DFT results

Within HSE03, Zr₄SnC₂Se in P6̄m2 is found to have a calculated bandgap of 0.00 eV. Within HISS, FeI₃ (ferric iodide) in R3̄ is found to have a calculated bandgap of 1.73 eV.